Calculated properties

amorphous SiO2 with 4.1 OH per nm², band of the C-C stretch of CH3 bonded to C (mixed with the N-C stretch of CH3 bonded to N; the higher in wavenumber of 2 such; one mode per cell) at the reacting site before the step O-H* + O-Hf(NEtMe)3* → (O)2Hf(NEtMe)2* + HNEtMe (earlier: Hf(NEtMe)4 binds at O-H and loses NEtMe as HNEtMe), 1.5 nm² cell by r2SCAN+rVV10 (remark: such values missed their lab check in r2SCAN+rVV10; one small patch, and a learned potential made the glass) => harmonic wavenumber 1037 cm-1